Simulation summary

r²SCAN+rVV10 predicts that a surface Al atom (bonded to H and 9 Al; level with the adsorbate-free surface's top heavy atom; one of 2 alike) beside the adsorbed product of the step H2 → H* + H* (H2 dissociates at a bond to H) on clean Al(111) surface (0.91 nm⁻² coverage) (remark: the product may have lower forms) has a bonded Al–H distance of 1.81 Å, a shortest Al–Al bond length of 2.76 Å and a longest Al–Al bond of 2.99 Å.